Simulation summary

When an ordered monolayer of the alkyne C14H26 (R-C≡CH → RCC* + ½ H2, R = dodecyl) on bare W(110) (3.54 molecules per nm², 1 per cell) is calculated with rev-vdW-DF2 (remark: this kind of calculation missed its lab check), the monolayer thickness (from the uncoated surface's top atom to the molecules', not counting H) is 11.4 Å.
When a 6-atom Ir cluster on monolayer MoTe2 (unreacted with the surface) is calculated with r2SCAN+rVV10 (remark: this method missed its lab check; rests on an intact structure that is metastable against reacting with the surface; the flat form isn't level), the energy of the heaped or upright form less the flat-lying form is -1.14 eV.
When gaseous Ni(NH2)⁺ (cation of: amidonickel) is calculated with ωB97M-V//ωB97X-D3(BJ), the ground-state spin multiplicity is 3.
We ran r2SCAN+rVV10 on the reaction HfCl4 → HfCl3* + Cl* at a full inhibitor layer of (dimethylamino)trimethylsilane (bound by SiMe3(NMe2) + H* → SiC3H9* + C2H7N; 2.5 per nm²), less one molecule per cell, on disordered RuO2 layer on Ru(0001), with 3.8 OH per nm² (a model of ruthenium's native oxide) (1.57 nm² cell) (remark: not checked against measurements; one patch of a glass that a learned potential made) and found that its transition-state energy (relative to the separated reactants) is -0.97 eV, its activation barrier (from the adsorbed state) is 1.52 eV, its shift of the transition-state energy by the inhibitor (inhibited less uninhibited surface, each at its best site) is 1.23 eV and its reaction energy (from the separated reactants to the adsorbed products) is -2.07 eV.